Crystal & Symmetry & Method & Result \\
\hline
SrGe(PO$_4$)$_2$ & C2/m & r2SCAN meta-GGA & 4s-projected electron count per Ge site in the occupied bands 0.6; Ge 4s-band center vs. VBM (occupied states) -9.70 eV; 4p-projected electron count per Ge site in the occupied bands 1.0; Ge 4p-band center vs. VBM (occupied states) -6.66 eV; 3p-projected electron count per P site in the occupied bands 1.1; P 3p-band center vs. VBM (occupied states) -5.19 eV \\
CoRuIr$_2$O$_8$ & Cmmm & r2SCAN+U & 3d-projected electron count per Co site in the occupied bands 7.1; DOS-weighted average of E − E$_F$ over occupied Co 3d states -3.25 eV; 4d-projected electron count per Ru site in the occupied bands 5.8; DOS-weighted average of E − E$_F$ over occupied Ru 4d states -3.80 eV; 5d-projected electron count per Ir site in the occupied bands 6.5; DOS-weighted average of E − E$_F$ over occupied Ir 5d states -4.15 eV \\
La3Ni2In3 & C2/m & r2SCAN meta-GGA & 5d-projected electron count per La site in the occupied bands 2.2; DOS-weighted average of E − E$_F$ over occupied La 5d states -2.07 eV; 4f-projected electron count per La site in the occupied bands 0.2; DOS-weighted average of E − E$_F$ over occupied La 4f states -1.42 eV; 3d-projected electron count per Ni site in the occupied bands 8.9; DOS-weighted average of E − E$_F$ over occupied Ni 3d states -1.99 eV \\
V$_2$OF$_5$ & P1 & r2SCAN+U & 3d-projected electron count per V site in the occupied bands 2.9; V 3d-band center vs. VBM (occupied states) -3.17 eV; 2p-projected electron count per O site in the occupied bands 4.6; O 2p-band center vs. VBM (occupied states) -3.90 eV; 2p-projected electron count per F site in the occupied bands 5.6; F 2p-band center vs. VBM (occupied states) -4.98 eV \\
PbMgIn2I6 & R3 & r2SCAN+rVV10 & 5p-projected electron count per I site in the occupied bands 5.4; I 5p-band center vs. VBM (occupied states) -1.89 eV \\
K$_5$Mo$_4$O$_{14}$F & C2/c & r2SCAN meta-GGA & 3p-projected electron count per K site in the occupied bands 6.0; K 3p-band center vs. VBM (occupied states) -10.68 eV; 4d-projected electron count per Mo site in the occupied bands 3.4; Mo 4d-band center vs. VBM (occupied states) -3.31 eV; 2p-projected electron count per O site in the occupied bands 4.8; O 2p-band center vs. VBM (occupied states) -1.60 eV \\
MgZrRhIr & F$\bar{4}$3m & r2SCAN meta-GGA & 4d-projected electron count per Zr site in the occupied bands 3.0; DOS-weighted average of E − E$_F$ over occupied Zr 4d states -3.26 eV; 4d-projected electron count per Rh site in the occupied bands 8.5; DOS-weighted average of E − E$_F$ over occupied Rh 4d states -2.93 eV; 5d-projected electron count per Ir site in the occupied bands 8.2; DOS-weighted average of E − E$_F$ over occupied Ir 5d states -3.09 eV \\
Ca$_2$PbNpO$_6$ & R3 & r2SCAN+U & 5f-projected electron count per Np site in the occupied bands 3.5; Np 5f-band center vs. VBM (occupied states) -1.75 eV; 2p-projected electron count per O site in the occupied bands 4.9; O 2p-band center vs. VBM (occupied states) -2.40 eV \\
C$_{12}$H$_{15}$NO$_8$S & P2$_1$ & r2SCAN+rVV10 & 2p-projected electron count per C site in the occupied bands 2.6; C 2p-band center vs. VBM (occupied states) -5.03 eV; 1s-projected electron count per H site in the occupied bands 0.7; H 1s-band center vs. VBM (occupied states) -4.89 eV; 2p-projected electron count per O site in the occupied bands 4.5; O 2p-band center vs. VBM (occupied states) -3.44 eV \\
Ag$_2$AuBi & P4/mmm & r2SCAN meta-GGA & 4d-projected electron count per Ag site in the occupied bands 9.9; DOS-weighted average of E − E$_F$ over occupied Ag 4d states -4.83 eV; 5d-projected electron count per Au site in the occupied bands 9.7; DOS-weighted average of E − E$_F$ over occupied Au 5d states -4.42 eV; 6s-projected electron count per Bi site in the occupied bands 1.9; DOS-weighted average of E − E$_F$ over occupied Bi 6s states -11.10 eV \\
ScRuGa$_2$ & P2$_1$/m & r2SCAN meta-GGA & 4p-projected electron count per Ga site in the occupied bands 2.3; DOS-weighted average of E − E$_F$ over occupied Ga 4p states -3.28 eV \\
MgFeAs2O7 & P21/c & r2SCAN+U & 2p-projected electron count per O site in the occupied bands 5.1; O 2p-band center vs. VBM (occupied states) -4.34 eV \\